Computed values

compound	space group	system	functional	mean nearest-neighbour (NN) spacing [Å]	vertical height h between the lowest and highest atoms [Å]	cell parameter a [Å]	lattice parameter b [Å]
NbWMo2S8	Cm	sheet, 1 layer	PBE+D3(BJ)	2.410	3.141	3.206	11.11